{"compound": "IrCl3 on NH-precovered Ir(111) (7.8 NH/nm²)", "system": "A = 1.03 nm²", "method": "rev-vdW-DF2", "remark": "the layer rearranges into a higher form than its reference, and a lower one may exist; an adsorbed state may be short-lived; the layer has a lower arrangement that the search missed", "adsorbate net charge from Bader charge analysis [e]": -0.90, "Δφ on adsorption [eV]": 2.19, "upper end of the adsorbate's harmonic vibrational spectrum [cm^-1]": 271}
{"compound": "adsorbed Ta(CH3) on Al-terminated Al3Ta(110) carrying 17.9 pre-adsorbed Ta per nm²", "system": "A = 1.4 nm²", "method": "rev-vdW-DF2", "remark": "the surface itself rearranges; the layer rearranges into a lower form than its reference", "adsorbate net charge from Bader charge analysis [e]": -0.29, "Δφ on adsorption [eV]": -0.10, "upper end of the adsorbate's harmonic vibrational spectrum [cm^-1]": 2948}
{"compound": "AlCl3 on the Al-precovered (15.8 atoms nm⁻²), Al/Rh-terminated RhAl(110) surface", "system": "A = 1.01 nm²", "method": "rev-vdW-DF2", "remark": "the surface itself rearranges", "adsorbate net charge from Bader charge analysis [e]": -1.19, "Δφ on adsorption [eV]": 0.57, "upper end of the adsorbate's harmonic vibrational spectrum [cm^-1]": 494}
{"compound": "adsorbed Ti(CH3)Cl3 on Al-terminated Al3Ti(110) carrying 17.1 pre-adsorbed H per nm²", "system": "A = 1.4 nm²", "method": "rev-vdW-DF2", "remark": "the search may have missed a lower arrangement of the layer", "adsorbate net charge from Bader charge analysis [e]": -0.34, "Δφ on adsorption [eV]": 0.31, "upper end of the adsorbate's harmonic vibrational spectrum [cm^-1]": 3027}
{"compound": "Co(iPr-dad)2 adsorbed on Co/Si-terminated CoSi(100) precovered with 1.9 N(CH3)2 per nm²", "system": "1.56 nm² cell, iPr-dad: 1,4-diisopropyl-1,4-diazabutadiene", "method": "rev-vdW-DF2", "adsorbate net charge from Bader charge analysis [e]": -0.38, "Δφ on adsorption [eV]": -0.65, "upper end of the adsorbate's harmonic vibrational spectrum [cm^-1]": 3105}
{"compound": "SiH3(NiPr2) adsorbed on bare wurtzite ZnO(10-10)", "system": "coverage 0.75 per nm², intact", "method": "r2SCAN+rVV10", "remark": "at best metastable, as a reacted form is lower in r2SCAN+rVV10", "Q_Bader(adsorbate), net [e]": 0.14, "ΔE_vac on adsorption [eV]": -1.00}
{"compound": "H* on Rh(211) with 7.5 pre-adsorbed CH3* per nm²", "system": "A = 1.07 nm²", "method": "rev-vdW-DF2", "adsorbate net charge from Bader charge analysis [e]": -0.14, "Δφ on adsorption [eV]": 0.01, "upper end of the adsorbate's harmonic vibrational spectrum [cm^-1]": 1133}
{"compound": "SiMe2(NMe2)2 adsorbed on bare TiN(111), ending in Ti", "system": "1.08 intact molecules per nm²", "method": "r2SCAN+rVV10", "remark": "the slab's magnetism is unchecked; the slab's magnetism is probably much exaggerated; at best metastable, as a reacted form is lower in r2SCAN+rVV10", "Q_Bader(adsorbate), net [e]": -0.50, "ΔΦ [eV]": -1.93, "unsigned net spin moment of the adsorbate by Hirshfeld population analysis [Bohr magnetons]": 0.68}
{"compound": "O2 on Si-H-terminated α-cristobalite SiO2(101) (4.9 Si-H per nm²)", "system": "0.61 intact molecules per nm²", "method": "r2SCAN+rVV10", "remark": "at best metastable, as a reacted form is lower in r2SCAN+rVV10", "Q_Bader(adsorbate), net [e]": -0.01, "ΔE_vac on adsorption [eV]": -0.01, "unsigned net spin moment of the adsorbate by Hirshfeld population analysis [Bohr magnetons]": 1.98}
{"compound": "H adatom on the Ni-terminated (100) facet of δ-Ni2Si, with lattice parameters b < a < c and 9.6 SiCl per nm² preadsorbed", "system": "A = 1.05 nm²", "method": "rev-vdW-DF2", "remark": "an adsorbed state may be short-lived", "adsorbate net charge from Bader charge analysis [e]": -0.33, "Δφ on adsorption [eV]": 0.01, "upper end of the adsorbate's harmonic vibrational spectrum [cm^-1]": 1638}
{"compound": "SiH2I2 adsorbed on Si-terminated IrSi(011) (axes b < a < c) precovered with 2.5 CH2CHCH2 per nm²", "system": "A = 1.57 nm²", "method": "rev-vdW-DF2", "remark": "it may split as it lands", "adsorbate net charge from Bader charge analysis [e]": 0.01, "Δφ on adsorption [eV]": 0.16, "upper end of the adsorbate's harmonic vibrational spectrum [cm^-1]": 2185}
{"compound": "AlH(CH3)2 adsorbed on the Al-terminated RuAl(100) surface precovered with 14.9 Al atoms/nm²", "system": "A = 1.07 nm²", "method": "rev-vdW-DF2", "remark": "the layer is metastable", "adsorbate net charge from Bader charge analysis [e]": -0.19, "Δφ on adsorption [eV]": 0.08, "upper end of the adsorbate's harmonic vibrational spectrum [cm^-1]": 3007}